According to HSE06 (partly with r2SCAN force constants) + T-matrix and Boltzmann transport, an O interstitial in 3C-silicon carbide [No. 216] (neutral charge state, defect density 1×10²⁰ cm⁻³) (remark: the same calculation in r2SCAN missed its lab check; from a small supercell, whose images affect the defect strongly; rough, as an atom is too loosely held to be harmonic) has a lattice thermal conductivity κL at 200 K of 379 W/mK, a lattice thermal conductivity κL at 400 K of 209 W/mK and a lattice thermal conductivity κL at 600 K of 148 W/mK.

At the r2SCAN + T-matrix and Boltzmann transport level, Sb substituting for In in rhombohedral ZnInGaO4 (indium gallium zinc oxide) [No. 160] (ordered structure, charge state +2, phonon-carrier scattering neglected, defect concentration 1×10²⁰ cm⁻³, directionally averaged) (remark: this method missed its lab check on dopants that give free carriers; the defect's scattering is probably a little low; the real, disordered material conducts heat much less well) shows a lattice thermal conductivity κL at 200 K of 37.7 W/mK, a lattice thermal conductivity κL at 400 K of 16.1 W/mK and a lattice thermal conductivity κL at 600 K of 10.3 W/mK.